{"compound": "orthorhombic NaPd3Si2", "space_group": "#44", "method": "r2SCAN", "formation energy [eV/atom]": -0.63}